Compound & Method & Remark & Result \\
\hline
the gas-phase reaction Ti(MeCp)(NMe2)3 → Ti(MeCp)H(NMe2)2 + MeN=CH2 & ωB97M-V//PBE0-D3(BJ) & not checked against measurements & molar enthalpy of reaction, Δ_rH_m, at 298 K 161.2 kJ mol⁻¹; reaction Gibbs free energy at 298 K and 1 bar 110 kJ mol⁻¹; reaction Gibbs free energy at 500 K and 1 bar 73 kJ mol⁻¹; reaction Gibbs free energy at 700 K and 1 bar 36 kJ mol⁻¹ \\
the gas-phase reaction AlMe2Cl + NH3 → AlMeCl(NH2) + CH4 & ωB97M-V//PBE0-D3(BJ) & not checked against measurements & molar enthalpy of reaction, Δ_rH_m, at 298 K -94.6 kJ mol⁻¹; reaction Gibbs free energy at 298 K and 1 bar -89 kJ mol⁻¹; reaction Gibbs free energy at 500 K and 1 bar -87 kJ mol⁻¹; reaction Gibbs free energy at 700 K and 1 bar -85 kJ mol⁻¹ \\
the gas-phase reaction cyclo[CH2CHCHCH2CHCHCHCH] → cyclo[CCCH2CHCHCH2CHCH] + H2 & ωB97M-V//PBE0-D3(BJ) & not checked against measurements & 298 K enthalpy of reaction 228.1 kJ mol⁻¹ \\
the gas-phase abstraction SiH3N(CH3)2 + Cl → SiH3N(CH2)(CH3) + HCl & r2SCAN-D4//ωB97X-D3(BJ) & - & H(products) − H(reactants) at 298 K -63.3 kJ mol⁻¹ \\